DFT-r2SCAN run on SrCaYRuO₆ (Pc) finished: rigidity modulus = 72.6 GPa, Young's modulus = 188 GPa, Poisson ratio (ν) = 0.29, calculated density = 5.20 g/cc, hydrostatic bulk modulus = 150 GPa, universal anisotropy factor A_U = 0.33